Computed values

LDA on r2SCAN+rVV10 geometries gives a freestanding HfO₂ membrane with (101) faces and 5 cation layers, derived from the tetragonal P42/nmc polymorph (2 O replaced with 2 NH per face per 45 Å² surface unit cell, indices based on a 3.6 × 3.6 × 5.2 Å unit cell) (remark: not checked against measurements; it may have no barrier to the lower form; only metastable) a specific surface energy (mean of both faces, relative to the crystal and free NH3 and H2O at 0 K) of 2.12 J/m2, a formation energy relative to bulk monoclinic P21/c and gas-phase NH₃ and H₂O at 0 K of 707.0 meV per cation and a ΔE_rxn of the bare slab with NH₃, evolving H₂O, per O exchanged for NH (negative if exothermic) of 0.901 eV.

ωB97M-V//ωB97X-D3(BJ) predicts that the electron-induced heterolytic cleavage MoO₂FCl → MoO₂Cl⁺ + F⁻ in the gas phase (remark: not checked against measurements) has a thermochemical reaction threshold ΔE(0 K) of 11.58 eV.

ωB97M-V//ωB97X-D3(BJ) gives the gas-phase dissociative electron attachment e⁻ + SbCl2(OMe) → SbCl2 + OCH3⁻ (remark: not checked against measurements) a thermochemical reaction threshold ΔE(0 K) of 1.59 eV.

ωB97M-V//ωB97X-D3(BJ) gives gaseous In(acac) (name: (acetylacetonato)indium) (remark: not checked against measurements) a vertical ionization potential of 8.45 eV and an adiabatic ionization energy of 7.82 eV.

RPBE predicts that P on a Si site at the Σ5 (310)[001] symmetric tilt grain boundary of CaF2-type NiSi₂ (solute coverage of one atom per 0.92 nm²) (remark: not checked against measurements) has an impurity segregation energy at the most favourable site with respect to a substitutional lattice site in bulk NiSi₂ (negative = exothermic) of -0.71 eV.

transition-state theory on r2SCAN+rVV10 predicts that the reaction P-O + H2O → P-OH + H-O of one molecule with one P-O bond in borophosphosilicate glass with three B and two P to 14 Si (modelled as Si28B6P4O75) (at one 1.57 Å bond picked as typical, with the attacked P bonded to 4 O, and the leaving O to 1 P and 1 Si at an angle of 127° to the bond) (remark: not checked against measurements; the glass is a bond-switching model; other bonds change too; may be several orders of magnitude too high; the highest of 3 saddles; the H passes by way of another atom; rough, as the saddle's unstable mode wasn't resolved; a higher saddle may lie on the way; no tunnelling or back reaction) has a decadic logarithm of the rate in s⁻¹, normalised per bond, with the dissolved molecules in equilibrium with 1 bar of gas at 25 °C of -17.0.

ωB97M-V//PBE0-D3(BJ) predicts that the gas-phase reaction Co(Me-amd)3 → Co(Me-amd)2 + Me-amd (Me-amd: N,N'-dimethylacetamidinato) (remark: not checked against measurements; the functionals disagree widely; a ground state's spin is unsure) has a bond dissociation enthalpy (BDE) at 298 K of 169.1 kJ mol⁻¹, a ΔGr at 298 K and 1 bar of 102 kJ mol⁻¹, a ΔGr at 500 K and 1 bar of 53 kJ mol⁻¹ and a ΔGr at 700 K and 1 bar of 4 kJ mol⁻¹.

rev-vdW-DF2//r2SCAN+rVV10 gives an inhibitor layer of phenylphosphonic acid (bound by PhPO3H2 → PC6H6O3* + ½ H2) on bare Cu(111) (1.48 nm² cell) (remark: r2SCAN+rVV10 missed its lab check on layers' densities and losses) a saturated surface coverage, with filling stopped when sites run out or the energy gain per further molecule is more than 1.2 eV below that of the first of 4.7 molecules per nm².

B3LYP-D4/C-PCM predicts that the second intermediate in the aqueous cleavage of the Ge-Sn bond of Ge(OH)3-SnH3 (a cluster model of GeSn) by water (3 further explicit waters, in pure water, associative path; at this point: with the bond broken and a new group on the center) has a Ge(central)–Sn(leaving) bond length of 4.166 Å.

r2SCAN+rVV10 gives Y,Si-codoped polar orthorhombic (Pca2_1) ZrO₂ with Y on 6.25% and Si on 3.12% of the cation sites and compensating vacancies on 1.56% of the O sites (no applied stress, one SQS realization with cell contents Zr₂₉Y₂SiO₆₃) an effective CN of O of 3.2 and a mean bond distance of O to its bonded neighbours of 2.112 Å.

rev-vdW-DF2//r2SCAN+rVV10 predicts that the reaction Si3H8 → SiH(SiH3)2* + H* on amorphous Al2O3 with 7.2 OH per nm² (1.11 nm² cell) (remark: r2SCAN+rVV10 missed its lab check on barriers; a higher saddle may lie on the way; includes a surface proton's move; one patch of a glass that a learned potential made; the slab has a lower form) has an activation barrier relative to the adsorbed state of 1.45 eV.

DFT-r2SCAN predicts that an O atom (bonded to 3 In and 1 Zn at 1.97 to 2.32 Å) in amorphous InGaZnO₄ quenched at 270 K/ps (pristine structure from quench run 4) (remark: such values missed their lab check; a learned potential made the glass) has a ¹⁷O C_Q of 2.24 MHz and an EFG tensor asymmetry of 0.85.

ωB97M-V//ωB97X-D3(BJ) gives the gas-phase reaction Hf(CH3)2Cp2 + SiH(OSiH3)3 → HfH(CH3)2Cp + Si(OSiH3)3(cyclo[CHCHCHCHCH]) (second reactant: a molecular model of a hydride; surface modeled: silica) (remark: not checked against measurements; the saddle lies below the separated products; another of the model's groups binds in the highest saddle, which may lie too low) an activation enthalpy ΔH‡ at 298 K for the singlet pathway from isolated reactants of 157.6 kJ mol⁻¹.

r2SCAN on r2SCAN+rVV10 geometries gives reacted SiH2Cl2 (split into ClH2Si (on Si) and Cl (on Si)) on bare Si(100), with buckled dimers (p(2×2)) (coverage 0.85 per nm²) (remark: other products may be lower) a ΔVL on adsorption with respect to the adsorbate-free substrate of 0.02 eV.

DFT-PBEsol predicts that hcp Ru(101̄0) / 6.9 O atoms nm⁻² / hcp Ru(101̄0) (bottom layer named first, in-plane close-packed directions parallel) (remark: the same calculation in r2SCAN missed its lab check; an idealized interface; the parted faces rebuild) has a smallest work of separation among the possible fracture planes of 4.29 J/m2.

unimolecular rate theory on PBE0-D3(BJ) gives gaseous ZrBr3 (N₂ bath gas at 100 Pa, reactant at 10 Pa) (remark: the same calculation in ωB97M-V missed its lab check on main-group rates; a ground state's spin is unsure) a common logarithm of the upper bound to the total one-step unimolecular thermal decomposition rate in s⁻¹ at 100 °C of -46.4, a common logarithm of the upper bound to the total one-step unimolecular thermal decomposition rate in s⁻¹ at 200 °C of -33.9, a common logarithm of the upper bound to the total one-step unimolecular thermal decomposition rate in s⁻¹ at 300 °C of -25.8 and a common logarithm of the upper bound to the total one-step unimolecular thermal decomposition rate in s⁻¹ at 400 °C of -20.2.